RPBE gives a 5-atom W cluster on TiN(111), with a full layer of F in the places of the next N (lowest form found, unreacted with the surface) (remark: the same calculation in r2SCAN+rVV10 missed its lab check; a larger cell may hold a lower, longer shape; rests on an intact structure that is metastable against reacting with the surface; a cluster changed between flat and heaped in this method; an idealized termination) an E$_{b}$/n relative to isolated adatoms (positive = attractive) of 4.08 eV, an energy cost of splitting off one atom as an isolated adatom of 6.06 eV, a formation energy per atom relative to the bulk metal of 3.54 eV, a cluster binding energy per atom with respect to atoms in vacuum (> 0 if bound) of 4.12 eV and a ΔE of fission into supported clusters of size 3 and 2 of 6.69 eV.

HSE06+D3(BJ)//r²SCAN+rVV10 predicts that a 2-atom Rh cluster on Si(100)-(2×1), with one OH and one H on each dimer, and every OH on the same side of the row (lowest form found, including any reaction with the surface) (remark: the same calculation in r2SCAN+rVV10 missed its lab check; may include a change of the surface itself; an atom lies within the surface; it reacts with the surface, and a lower structure may well be missing) has an E$_{b}$/n relative to isolated adatoms (positive = attractive) of 0.28 eV.

DFT-PBEsol gives Au_5 cluster on α-cristobalite SiO$_{2}$(101) functionalized with F at 4.9 per nm² (lowest form found, unreacted with the surface) (remark: the same calculation in r2SCAN+rVV10 missed its lab check; the flat form isn't level) an E$_{b}$/n relative to isolated adatoms (positive = attractive) of 1.88 eV, an energy cost of splitting off one atom as an isolated adatom of 2.42 eV, a formation energy per atom relative to the bulk metal of 1.74 eV, a cluster binding energy per atom with respect to atoms in vacuum (> 0 if bound) of 1.99 eV and a ΔE of fission into supported clusters of size 3 and 2 of 2.47 eV.

rev-vdW-DF2 gives Au_3/m-HfO$_{2}$($\bar{1}$11) (clean surface) (lowest form found, unreacted with the surface) (remark: the same calculation in r2SCAN+rVV10 missed its lab check) an E$_{b}$/n relative to isolated adatoms (positive = attractive) of 0.92 eV, an energy cost of splitting off one atom as an isolated adatom of 0.55 eV, a formation energy per atom relative to the bulk metal of 1.31 eV and a cluster binding energy per atom with respect to atoms in vacuum (> 0 if bound) of 2.06 eV.

DFT-PBEsol gives a 6-atom Ti cluster on bare α-Al2O3(0001) (lowest form found, unreacted with the surface) (remark: the same calculation in r2SCAN+rVV10 missed its lab check) an E$_{b}$/n relative to isolated adatoms (positive = attractive) of 1.14 eV, an energy cost of splitting off one atom as an isolated adatom of 1.96 eV, a formation energy per atom relative to the bulk metal of 1.07 eV, a cluster binding energy per atom with respect to atoms in vacuum (> 0 if bound) of 4.76 eV, a ΔE of fission into supported clusters of size 4 and 2 of 1.58 eV and a ΔE of fission into supported clusters of size 3 and 3 of 1.81 eV.

r²SCAN+rVV10 predicts that a 5-atom Ti cluster on Ru(0001) (lowest form found, unreacted with the surface) (remark: this method missed its lab check; the program warned about an electronic state) has an E$_{b}$/n relative to isolated adatoms (positive = attractive) of -0.16 eV, an energy cost of splitting off one atom as an isolated adatom of -0.33 eV, a formation energy per atom relative to the bulk metal of -0.84 eV, a cluster binding energy per atom with respect to atoms in vacuum (> 0 if bound) of 5.71 eV and a ΔE of fission into supported clusters of size 3 and 2 of -0.53 eV.